Simulation summary

We ran transition-state theory on r²SCAN+rVV10 on the reaction O-H* + HfCp2Me2 → O-Hf(C5H5)Me2* + CpH (HfCp2Me2 = bis(cyclopentadienyl)dimethylhafnium) on amorphous SiO₂ with 4.1×10¹⁴ OH/cm² (A = 1.45 nm², P = 10 Pa) (remark: this method missed its lab check on sticking probabilities; one patch of a glass that a learned potential made; the saddle may be that of another motion; the slab has a lower form; with estimated vibrations) and found that its lg(r_net / s⁻¹) per site, competing pathways excluded, T = 150 °C is -7.0, its lg(r_net / s⁻¹) per site, competing pathways excluded, T = 250 °C is -6.0, its lg(r_net / s⁻¹) per site, competing pathways excluded, T = 350 °C is -5.3 and its lg(r_net / s⁻¹) per site, competing pathways excluded, T = 450 °C is -4.8.
When the reaction N-H* + Hf(MeCp)2Me(OMe) → N-Hf(MeCp)2(OMe)* + CH4 (Hf(MeCp)2Me(OMe) = methoxo(methyl)bis(methylcyclopentadienyl)hafnium) at a full inhibitor layer of butanal (bound by butanal → C4H8O*; 0.9 per nm²) on amorphous Si3N4 with 4.3 NH2 and 4.3 NH per nm² (1.16 nm² cell, gas at 10 Pa) is calculated with transition-state theory on HSE06-D3(BJ)//r²SCAN+rVV10 (remark: not checked against measurements; its edge-sharing tetrahedra may be unusually reactive; one patch of a glass that a learned potential made; the slab has a lower form; with estimated vibrations), the lg(r_net / s⁻¹) per site, competing pathways excluded, T = 150 °C is -2.5, the lg(r_net / s⁻¹) per site, competing pathways excluded, T = 250 °C is -2.8 and the lg(r_net / s⁻¹) per site, competing pathways excluded, T = 350 °C is -3.0.
When the reaction AlMe2(OiPr) → AlMe(OiPr)* + Me* (AlMe2(OiPr) = isopropoxodimethylaluminium) on pristine TiN(100) (A = 1.16 nm², P = 10 Pa) is calculated with transition-state theory on optB88-vdW//r²SCAN+rVV10 (remark: r2SCAN+rVV10 missed its lab check on sticking probabilities; the product can fall back, so it assumes a further step that takes 1 s; with estimated vibrations), the lg(r_net / s⁻¹) per site, competing pathways excluded, T = 150 °C is -15.9, the lg(r_net / s⁻¹) per site, competing pathways excluded, T = 250 °C is -13.0, the lg(r_net / s⁻¹) per site, competing pathways excluded, T = 350 °C is -11.0 and the lg(r_net / s⁻¹) per site, competing pathways excluded, T = 450 °C is -9.6.
We ran transition-state theory on r²SCAN+rVV10 on the reaction acetone → C3H5O* + H* (by C-H scission) on pristine Mo(110) (A = 1.12 nm², P = 10 Pa) (remark: this method missed its lab check on sticking probabilities; the adsorbed molecule has a nearly broken bond) and found that its lg(r_net / s⁻¹) per site, competing pathways excluded, T = 150 °C is 4.5, its lg(r_net / s⁻¹) per site, competing pathways excluded, T = 250 °C is 4.5, its lg(r_net / s⁻¹) per site, competing pathways excluded, T = 350 °C is 4.4 and its lg(r_net / s⁻¹) per site, competing pathways excluded, T = 450 °C is 4.4.